Simulation summary

## alpha-Al2O3 [R-3c], C on O's site next to interstitial Cu, charge +1, spin 1, about C1 symmetry, nucleus: Al with 5 O at 1.84 to 2.04 Å and 1 C at 2.02 Å, 2.02 Å from the atom with the most spin
r²SCAN on HSE06 geometries results
remark: the isotropic part lacks core polarization
²⁷Al Fermi contact coupling A_iso: 17.6 MHz
²⁷Al anisotropic hyperfine constant b (A∥ = a + 2b): 2.96 MHz

## wurtzite AlN, Ge substitutional on Al paired with a Ca substitutional on Al (Ge(Al)–Ca(Al)), charge -1, spin 1/2, about C1 symmetry, nucleus: Al with 4 N at 1.81 to 1.92 Å, 3.28 Å from the atom with the most spin
HSE results
remark: this charge is never the stable one; the isotropic part lacks core polarization
²⁷Al Fermi contact coupling A_iso: 15.5 MHz
²⁷Al anisotropic hyperfine constant b (A∥ = a + 2b): 1.62 MHz